Computed values

When a V₃O(201) slab (C2/m) is calculated with PBEsol, the work function is 4.0 eV.
We ran r²SCAN on the (110) surface of Er2Pt9Ga3 (C2/c) and found that its work function is 4.6 eV.
We ran r²SCAN on a LaOs₂B₂(110) slab (Fddd) and found that its work function is 4.3 eV.
When a pyrochlore lutetium digermanate(211) slab (Fd3̄m) is calculated with r²SCAN, the work function is 5.3 eV.
We ran r²SCAN on a VIrSi(210) slab (F4̄3m) and found that its work function is 4.5 eV.
We ran PBEsol on a Zr₅CSb₃(101̄0) slab (P6₃/mcm) and found that its work function is 4.2 eV.
We ran r²SCAN on a Hf₂ReCo(211) slab (Fm3̄m) and found that its work function is 3.7 eV.
We ran PBEsol on a ZrZn₂Al(113) slab (P4/mmm) and found that its work function is 3.9 eV.
We ran r²SCAN on a ScWB₃(101) slab (Cmcm) and found that its work function is 4.0 eV.
When a Re₃Ir₄(101̄2) slab (P6₃/m) is calculated with r²SCAN, the work function is 5.1 eV.
When a Pd₇B₄(011) slab (C2/c) is calculated with r²SCAN, the work function is 4.4 eV.
We ran r²SCAN on a Ni₂Sb(0001) slab (P3̄m1) (treated as non-magnetic) and found that its work function is 4.5 eV.
We ran r²SCAN on a Cu₂NiGe(201) slab (Pmmn) (treated as non-magnetic) and found that its work function is 4.8 eV.
When a CoIr₂(015) slab (Immm) is calculated with r²SCAN, the work function is 5.1 eV.
When an Ag₃Au₆Zn(311) slab (P2₁/m) is calculated with r²SCAN, the work function is 4.8 eV.
We ran r²SCAN+rVV10 on an Er₂RhSi₃(111) slab (Fmmm) and found that its work function is 3.8 eV.
When a Zr₃Zn₁₇(211) slab (Im3̄) is calculated with r²SCAN, the work function is 4.1 eV.
We ran r²SCAN+rVV10 on the (113) surface of TaS (P4/nmm) and found that its work function is 4.3 eV.
When a Zr₂Se(010) slab (Pnnm) is calculated with r²SCAN+rVV10, the work function is 3.6 eV.
When a hafnium dinitride(213) slab (I4/mcm) is calculated with r²SCAN, the work function is 2.6 eV.
When the (12-32) surface of Zr2IrAl3 (R-3m) is calculated with r²SCAN, the work function is 3.9 eV.
We ran r²SCAN on a LaIr₂Ge₂(201) slab (P4/nmm) and found that its work function is 3.6 eV.
We ran r²SCAN on a Fe₅GeSi₂(010) slab (Cmcm) and found that its work function is 4.9 eV.
We ran r²SCAN on a ReOs₃Ir₃(101) slab (Pbcm) and found that its work function is 5.1 eV.
We ran r²SCAN on a LuSc₂N(101̄2) slab (P6₃/mmc) and found that its work function is 3.2 eV.
We ran r²SCAN on the (001) surface of CaCoSi (P4/nmm) and found that its work function is 2.3 eV.
When a Zr₃AlGe₂Si₃(010) slab (Fdd2) is calculated with r²SCAN, the work function is 3.4 eV.
When an Y₃Zr₂Sn₂Sb(001) slab (P4/nmm) is calculated with r²SCAN, the work function is 3.9 eV.
When a Ta₂NbCo₃Si₃(021) slab (Pnma) (treated as non-magnetic) is calculated with r²SCAN, the work function is 4.6 eV.
We ran r²SCAN on the (0001) surface of Ta3InC2S2 (P63/mmc) and found that its work function is 3.5 eV.
When a CaSc₄O₆(130) slab (Cmcm) is calculated with r²SCAN, the work function is 2.5 eV.
We ran PBEsol on a Cr₄ZrN₅(310) slab (I4/m) and found that its work function is 3.4 eV.